Computed values

| compound | space group | method | intensity reflection coefficient at 450 nm [%] | intensity reflection coefficient at 550 nm [%] | intensity reflection coefficient at 633 nm [%] | intensity reflection coefficient at 650 nm [%] |
|---|---|---|---|---|---|---|
| ZrLaSb | P4/nmm | r²SCAN+rVV10 | 42 | 40 | 43 | 42 |
| RhBa4O6 | I4/mmm | r2SCAN | 15 | 12 | 15 | 17 |
| ZrCaB4 | P6/mmm | r2SCAN | 41 | 41 | 33 | 32 |
| NiZrAs | P6_3/mmc | r2SCAN | 47 | 44 | 46 | 46 |
| SnLa12Si6 | Im-3 | r2SCAN | 49 | 56 | 56 | 56 |
| CoCrV | P4/nmm | r2SCAN | 59 | 60 | 58 | 58 |
| CuPtLaGe2 | P4/nmm | r2SCAN | 41 | 48 | 47 | 46 |
| IrMoTaZr | F-43m | r2SCAN | 62 | 55 | 56 | 56 |
| Au5PdMg6 | Immm | r2SCAN | 83 | 85 | 83 | 83 |
| Ni4AuGa3 | P4/mmm | r2SCAN | 44 | 49 | 55 | 56 |
| Ru5Ta4Ge | P4/mmm | r2SCAN | 55 | 51 | 49 | 49 |
| CaC6 | P6_3/mmc | r2SCAN | 59 | 70 | 67 | 67 |
| YbNi2Si2 | I4/mmm | r2SCAN | 35 | 47 | 57 | 61 |
| V2LiF6 | P4_2/mnm | r²SCAN+U | 4 | 3 | 2 | 2 |
| CaTa4Se8 | R-3m | r2SCAN | 19 | 28 | 48 | 50 |
| Pt6VZr | P4/mmm | r2SCAN | 60 | 60 | 59 | 59 |
| Pt3MgCa3 | Cmcm | r2SCAN | 35 | 44 | 52 | 53 |
| Sn3Ag2Y2 | Cmcm | r2SCAN | 55 | 52 | 53 | 53 |
| CsCl-type ZnSm | - | r2SCAN | 53 | 53 | 56 | 56 |
| BiPd2Sr2 | Immm | r²SCAN+rVV10 | 42 | 52 | 46 | 45 |
| Y2Ni5Zn5 | Pmmm | r2SCAN | 47 | 52 | 59 | 61 |
| Zn10AuPt4 | R-3m | r2SCAN | 66 | 75 | 79 | 80 |
| Sn3ZnSr | I4mm | r2SCAN | 61 | 60 | 58 | 57 |
| In6Pd4Ba | I-42m | r2SCAN | 59 | 61 | 60 | 58 |